r2SCAN meta-GGA predicts that a C interstitial in diamond cubic Si (Fd-3m) (defect charge of 0) (remark: such values missed their lab check; one k-point can split like atoms by about 0.3 eV; the frozen core may make Si's shifts 10 to 20% too large) has an initial-state chemical shift of the silicon 2p binding energy for one atom 1.7 Å from the centre of the defect, referenced to the perfect lattice of 0.49 eV, a Si 2p binding-energy shift from the defect-free crystal in the initial-state approximation (average of 2 atoms 1.8 Å from the defect center) of 0.13 eV, a Si 2p binding-energy shift from the defect-free crystal in the initial-state approximation (average of 4 atoms 3.3 Å from the defect center) of -0.21 eV, a Si 2p binding-energy shift from the defect-free crystal in the initial-state approximation (average of 2 atoms 3.4 Å from the defect center) of -0.04 eV, a Si 2p binding-energy shift from the defect-free crystal in the initial-state approximation (average of 2 atoms 3.6 Å from the defect center) of -0.10 eV and a Si 2p binding-energy shift from the defect-free crystal in the initial-state approximation (average of 2 atoms 3.8 Å from the defect center) of 0.20 eV.